Simulation summary

With r2SCAN+rVV10, we obtain for rhombohedral RbYIn2Cl6 (rubidium yttrium indium chloride) (space group R3) an electron mass (in the ab plane) of 1.3 m_e and an electron mass (along c) of 0.79 m_e.

Calculations on tetragonal Y2Rh3IrGa4 intermetallic (space group P-4m2) with DFT-r2SCAN yield an electrons per atom (filled shells, Y 4d) of 1.8, a band centre from the Fermi level (filled shells, Y 4d) of -2.77 eV, an electrons per atom (filled shells, Rh 4d) of 8.4, a band centre from the Fermi level (filled shells, Rh 4d) of -2.61 eV, an electrons per atom (filled shells, Ir 5d) of 8.1 and a band centre from the Fermi level (filled shells, Ir 5d) of -2.79 eV.

Calculations on Ba3MgGeN4 (space group Pnna) with DFT-r2SCAN yield a bulk over shear modulus of 2.18, a longitudinal sound speed of 4.50 km/s, a transverse sound speed of 2.40 km/s, a mean sound speed of 2.68 km/s, a Debye temperature of 302 K and a minimum lattice thermal conductivity of 0.74 W/(m K).

Calculations on FrGeAt3 (space group R3m) with r2SCAN + spin-orbit coupling yield a valence spin splitting of 21 meV, a valence spin splitting coefficient α of 0.59 eV Å and a conduction spin splitting of 64 meV.

With DFT-HSE06, we obtain for monoclinic KSF5 (space group Cc) a calculated least direct gap of 7.32 eV and a calculated band gap with spin-orbit coupling of 7.24 eV.

Calculations on 119Sn Mössbauer spectroscopy of triclinic LaInSn2Cl8 (lanthanum indium tin chloride) (space group P-1) with r2SCAN+rVV10 yield an isomer shift against CaSnO3 or SnO2 (Sn) of 3.93 mm/s, a quadrupole splitting (Sn) of 1.19 mm/s, a field gradient Vzz (Sn) of -14.2 ×10²¹ V/m² and a field gradient's asymmetry (Sn) of 0.16.

With r2SCAN+rVV10 shifted to the HSE06 gap, we obtain for OsBr3Cl (space group Cc) a refractive index at long wavelengths of 3.06, an electronic permittivity of 9.37, a refractive index at 589 nm of 2.14, a birefringence at long wavelengths of 1.163, a birefringence at 589 nm of 1.224 and an onset of direct absorption at 1 per μm of 1.01 eV.

Calculations on hexagonal ScHf5 intermetallic (space group P-62m) with DFT-r2SCAN yield a colour CIELAB (L*) of 79, a colour CIELAB (a*) of -6, a colour CIELAB (b*) of 1 and a colour CIELAB (C*) of 6.

Calculations on ZrRhAu (space group P63/mmc) with DFT-r2SCAN yield a colour CIELAB (L*) of 77, a colour CIELAB (a*) of 0.00, a colour CIELAB (b*) of -4 and a colour CIELAB (C*) of 4.

With DFT-r2SCAN, we obtain for 237Np Mössbauer spectroscopy of monoclinic Rb2KNpCl6 (rubidium potassium neptunium chloride) (space group P2_1/c) an isomer shift against NpAl2 (Np) of 30 mm/s.

Calculations on trigonal Ag5Pb2O6 (silver lead oxide) (space group P-31m) with DFT-r2SCAN yield an elastic constant (C11) of 130 GPa, an elastic constant (C12) of 84.6 GPa, an elastic constant (C13) of 86.8 GPa, an elastic constant (C33) of 206 GPa, an elastic constant (C44) of 8.6 GPa and an elastic constant (C15) of -0.7 GPa.

With r2SCAN+rVV10, we obtain for tetragonal GaAlSb2 (gallium aluminum antimonide) (space group P-4m2) a calculated least direct gap of 0.91 eV and a calculated band gap with spin-orbit coupling of 0.53 eV.

Calculations on tetragonal TiNb2Mn intermetallic (space group I4/mmm) with DFT-r2SCAN yield a shear modulus of 51.2 GPa, a Young's modulus of 140 GPa, a Poisson ratio of 0.37, a density of 7.61 g/cm³, a hydrostatic bulk modulus of 174 GPa and a universal anisotropy index of 1.2.

Calculations on trigonal Eu6CrSi2S14 (space group P3) with DFT-r2SCAN yield a resistivity times mean free path along worst axis of 146 ×10⁻¹⁶ Ω m² and a spin polarisation of current of 100 %.

Calculations on cubic AgSeF6 (space group Fm-3m) with DFT-r2SCAN yield an interband ε2 (0.5 eV) of 0.00, an interband ε2 (0.75 eV) of 0.00, an interband ε2 (1 eV) of 0.12, an interband ε2 (1.25 eV) of 2.0, an interband ε2 (1.5 eV) of 6.1 and an interband ε2 (2 eV) of 0.22.

Calculations on tetragonal YNbPt6 intermetallic (space group P4/mmm) with DFT-r2SCAN yield a calculated band gap of 0.0 eV.